Computed values

At the mBJ level, PbCd<sub>2</sub>SeTe<sub>2</sub> in Cm shows an electron effective mass of 0.44 electron masses.